Calculated properties

r²SCAN gives MgPd7Au4 (P-1) a palladium 4d density of states at the Fermi energy per eV per palladium atom of 0.63 and a gold 5d density of states at the Fermi energy per eV per gold atom of 0.14.